r²SCAN+U run on TlNpSbO6 [Imma] finished: Bader volume averaged over Tl sites = 35.1 Å^3, Bader volume averaged over Np sites = 14.0 Å^3, Bader volume averaged over Sb sites = 8.9 Å^3, Bader volume averaged over O sites = 15.5 Å^3
r²SCAN+U run on NiGaCrO4 [Imma] finished: Bader volume averaged over Ni sites = 8.3 Å^3, Bader volume averaged over Ga sites = 8.8 Å^3, Bader volume averaged over Cr sites = 7.5 Å^3, Bader volume averaged over O sites = 11.5 Å^3
r2SCAN meta-GGA run on Mo4Ir5Zn [P4/mmm] finished: Bader volume averaged over Mo sites = 12.5 Å^3, Bader volume averaged over Ir sites = 17.0 Å^3, Bader volume averaged over Zn sites = 10.3 Å^3
r²SCAN+U run on LiLa2CrO6 [P-1] finished: Bader volume averaged over Li sites = 3.0 Å^3, Bader volume averaged over La sites = 18.7 Å^3, Bader volume averaged over Cr sites = 7.5 Å^3, Bader volume averaged over O sites = 15.2 Å^3
r²SCAN+U run on CuCoO3 [R-3] finished: Bader volume averaged over Cu sites = 7.8 Å^3, Bader volume averaged over Co sites = 7.0 Å^3, Bader volume averaged over O sites = 10.1 Å^3
r²SCAN+rVV10 run on Mg3InTe4 [I-42m] finished: Bader volume averaged over Mg sites = 7.7 Å^3, Bader volume averaged over In sites = 30.2 Å^3, Bader volume averaged over Te sites = 57.1 Å^3
r2SCAN meta-GGA run on Sr2ZnScO5 [Cmc2_1] finished: Bader volume averaged over Sr sites = 15.5 Å^3, Bader volume averaged over Zn sites = 9.9 Å^3, Bader volume averaged over Sc sites = 8.6 Å^3, Bader volume averaged over O sites = 14.0 Å^3
r2SCAN meta-GGA run on Sc4Mg3Ni [P4/mmm] finished: Bader volume averaged over Sc sites = 16.8 Å^3, Bader volume averaged over Mg sites = 25.3 Å^3, Bader volume averaged over Ni sites = 28.6 Å^3
r²SCAN+rVV10 run on K6Br5 [C2/m] finished: Bader volume averaged over K sites = 24.4 Å^3, Bader volume averaged over Br sites = 49.2 Å^3
r²SCAN+rVV10 run on AuIrTe4 [P2/m] finished: Bader volume averaged over Au sites = 24.0 Å^3, Bader volume averaged over Ir sites = 20.4 Å^3, Bader volume averaged over Te sites = 28.7 Å^3
r2SCAN meta-GGA run on Pt3CuZn4 [I4/mmm] finished: Bader volume averaged over Pt sites = 18.6 Å^3, Bader volume averaged over Cu sites = 12.1 Å^3, Bader volume averaged over Zn sites = 10.7 Å^3
r2SCAN meta-GGA run on TlCoNbSe3 [P21/m] finished: Bader volume averaged over Tl sites = 30.1 Å^3, Bader volume averaged over Co sites = 12.6 Å^3, Bader volume averaged over Nb sites = 13.6 Å^3, Bader volume averaged over Se sites = 27.7 Å^3
r2SCAN meta-GGA run on Mg4ZrPt15 [P4/mmm] finished: Bader volume averaged over Mg sites = 4.9 Å^3, Bader volume averaged over Zr sites = 11.2 Å^3, Bader volume averaged over Pt sites = 18.4 Å^3
r2SCAN meta-GGA run on SrGa2AlGe [Imm2] finished: Bader volume averaged over Sr sites = 19.6 Å^3, Bader volume averaged over Ga sites = 22.5 Å^3, Bader volume averaged over Al sites = 13.9 Å^3, Bader volume averaged over Ge sites = 28.7 Å^3
r²SCAN+rVV10 run on BaAg2TiSe3S [P1] finished: Bader volume averaged over Ag sites = 21.4 Å^3, Bader volume averaged over Ba sites = 27.8 Å^3, Bader volume averaged over Ti sites = 10.7 Å^3, Bader volume averaged over Se sites = 32.7 Å^3, Bader volume averaged over S sites = 28.6 Å^3
r²SCAN+rVV10 run on C2H3CuO2 [P2_1/m] finished: Bader volume averaged over Cu sites = 13.6 Å^3, Bader volume averaged over H sites = 6.1 Å^3, Bader volume averaged over C sites = 7.1 Å^3, Bader volume averaged over O sites = 13.3 Å^3
r2SCAN meta-GGA run on NaRu(PO4)2 [R-3] finished: Bader volume averaged over Na sites = 11.3 Å^3, Bader volume averaged over Ru sites = 9.6 Å^3, Bader volume averaged over P sites = 2.9 Å^3, Bader volume averaged over O sites = 15.6 Å^3
r²SCAN+U run on Rb8Ni3O8 [C2/m] finished: Bader volume averaged over Rb sites = 27.8 Å^3, Bader volume averaged over Ni sites = 18.9 Å^3, Bader volume averaged over O sites = 19.1 Å^3
r2SCAN meta-GGA run on Rh2IrSn4 [C2/m] finished: Bader volume averaged over Rh sites = 19.7 Å^3, Bader volume averaged over Ir sites = 22.8 Å^3, Bader volume averaged over Sn sites = 21.3 Å^3
r2SCAN meta-GGA run on AgGaMo2O8 [P-3m1] finished: Bader volume averaged over Ag sites = 18.4 Å^3, Bader volume averaged over Ga sites = 6.7 Å^3, Bader volume averaged over Mo sites = 11.0 Å^3, Bader volume averaged over O sites = 15.8 Å^3
r2SCAN meta-GGA run on YCo4Ge6 [I-42m] finished: Bader volume averaged over Y sites = 14.4 Å^3, Bader volume averaged over Co sites = 12.4 Å^3, Bader volume averaged over Ge sites = 16.9 Å^3
r²SCAN+rVV10 run on copper germanium telluride [Imm2] finished: Bader volume averaged over Cu sites = 16.7 Å^3, Bader volume averaged over Ge sites = 21.4 Å^3, Bader volume averaged over Te sites = 34.5 Å^3
r2SCAN meta-GGA run on YScAs2 [P4/mmm] finished: Bader volume averaged over Y sites = 14.8 Å^3, Bader volume averaged over Sc sites = 11.9 Å^3, Bader volume averaged over As sites = 32.2 Å^3
r2SCAN meta-GGA run on Sc3Zn2Al [Cmmm] finished: Bader volume averaged over Sc sites = 12.4 Å^3, Bader volume averaged over Zn sites = 24.4 Å^3, Bader volume averaged over Al sites = 26.3 Å^3